DFT results

When Si substituting for Ge in Sc4Co7Ge6 (Im-3m) (16.7% Si) is calculated with r2SCAN meta-GGA, the average DOS within approximately ±0.4 eV of the Fermi level is 0.547 states/eV per atom. When Cd substituting for Bi in Cu2BiSb (P-6m2) (under -2% of biaxial strain in the (0001) plane, 12.5% Cd) is calculated with WC, the average DOS within approximately ±0.4 eV of the Fermi level is 0.393 states/eV per atom. When tetragonal cobalt palladium nitride (Co$_{5}$Pd$_{3}$N$_{2}$) (I4/mmm) is calculated with DFT (PBE), the average DOS within approximately ±0.4 eV of the Fermi level is 1.168 states/eV per atom, the spin polarization near the Fermi level is -64.75 % and the largest local magnetic moment (spin contribution) is 1.641 μB. When a substitutional boron impurity at the carbon site in rhombohedral yttrium tantalum carbide (YTaC$_{2}$) (R-3m) (substituted fraction x = 1/14) is calculated with DFT (PBE), the average DOS within approximately ±0.4 eV of the Fermi level is 0.212 states/eV per atom. We ran r2SCAN meta-GGA on zirconium at a substitutional site in bcc Nb (substituted fraction x = 1/32) (remark: doubtful) and found that its average DOS within approximately ±0.4 eV of the Fermi level is 1.359 states/eV per atom. When orthorhombic scandium niobium boride (ScNbB$_{4}$) (Pmmm) is calculated with DFT (PBEsol), the average DOS within approximately ±0.4 eV of the Fermi level is 0.132 states/eV per atom. When orthorhombic tungsten tin sulfide (WSnS$_{4}$) (Imma) is calculated with DFT (PBEsol), the average DOS within approximately ±0.4 eV of the Fermi level is 0.384 states/eV per atom. When an atomically thin sheet of Nb$_{2}$CS$_{2}$ is calculated with DFT-LDA, the average DOS within approximately ±0.4 eV of the Fermi level is 0.273 states/eV per atom. When monoclinic intermetallic TiTaNbAl$_{9}$ (Cm) is calculated with DFT-LDA, the average DOS within approximately ±0.4 eV of the Fermi level is 0.270 states/eV per atom and the TiNb$_{2}$Al$_{9}$–TiTa$_{2}$Al$_{9}$ mixing energy (C2/m endmembers as reference) is -0.354 meV per atom. We ran DFT (PBE) on a neutral oxygen vacancy in cubic chromium vanadium oxide (Cr$_{2}$VO$_{4}$) (Fd-3m) (supercell size: 28 atoms) and found that its average DOS within approximately ±0.4 eV of the Fermi level is 0.481 states/eV per atom, its spin polarization near the Fermi level is 57.51 %, its total magnetic moment per cell is 35.52 μB and its largest local magnetic moment (spin contribution) is 3.092 μB. We ran DFT (PBEsol) on tetragonal strontium silver nickel arsenide (SrAgNiAs$_{2}$) (I-4m2) (+2% biaxial strain in the (001) plane) and found that its average DOS within approximately ±0.4 eV of the Fermi level is 0.395 states/eV per atom. When L10 PdZn is calculated with r2SCAN meta-GGA, the average DOS within approximately ±0.4 eV of the Fermi level is 0.235 states/eV per atom. When a neutral selenium-on-sulfur antisite in trigonal PtNbSSe$_{3}$ (P3m1) (supercell size: 24 atoms) is calculated with rev-vdW-DF2, the average DOS within approximately ±0.4 eV of the Fermi level is 0.444 states/eV per atom. When W substituting for Hf in HfTi2N3 (P-3m1) (1 in 4) is calculated with r2SCAN meta-GGA, the average DOS within approximately ±0.4 eV of the Fermi level is 0.394 states/eV per atom. When a substitutional La impurity at the Ce site in CeCo2Si2 (I4/mmm) (sublattice concentration 1/5) is calculated with r2SCAN meta-GGA, the average DOS within approximately ±0.4 eV of the Fermi level is 1.002 states/eV per atom. We ran DFT (PBE) on trigonal cobalt nickel silicide (CoNi$_{2}$Si$_{6}$) (P-3m1) (remark: doubtful) and found that its average DOS within approximately ±0.4 eV of the Fermi level is 0.229 states/eV per atom. We ran DFT (PBE) on a substitutional tin impurity at the indium site in cubic hafnium indium nitride (Hf$_{3}$InN$_{4}$) (Pm-3m) (substituted fraction x = 1/4) and found that its average DOS within approximately ±0.4 eV of the Fermi level is 0.283 states/eV per atom. We ran revPBE on hexagonal titanium silicide (Ti$_{5}$Si$_{3}$) (P6$_{3}$/mcm) and found that its average DOS within approximately ±0.4 eV of the Fermi level is 0.686 states/eV per atom. When orthorhombic intermetallic Fe$_{3}$CoPdNi (Amm2) is calculated with BLYP, the average DOS within approximately ±0.4 eV of the Fermi level is 0.969 states/eV per atom, the spin polarization near the Fermi level is -35.55 % and the largest local magnetic moment (spin contribution) is 2.681 μB. When tetragonal Si$_{3}$CGe$_{2}$ (I-4m2) is calculated with SCAN, the average DOS within approximately ±0.4 eV of the Fermi level is 0.081 states/eV per atom. We ran PBE+D3(BJ) on a neutral tungsten self-interstitial in orthorhombic tungsten vanadium sulfide (W$_{3}$VS$_{8}$) (Pmm2) (supercell size: 24 atoms) (remark: doubtful: the cells may differ in a second way, such as a distortion that only some of them made, so their differences needn't come from the stated change) and found that its average DOS within approximately ±0.4 eV of the Fermi level is 0.190 states/eV per atom. When a neutral O interstitial in ZrAs (Fm-3m) (32-atom cell) is calculated with DFT-LDA, the average DOS within approximately ±0.4 eV of the Fermi level is 0.539 states/eV per atom. We ran r2SCAN meta-GGA on Sc4InGa (P-6m2) (remark: doubtful) and found that its average DOS within approximately ±0.4 eV of the Fermi level is 1.004 states/eV per atom. We ran DFT (PBE) on BaLaCuBO5 (P4bm) and found that its average DOS within approximately ±0.4 eV of the Fermi level is 0.105 states/eV per atom.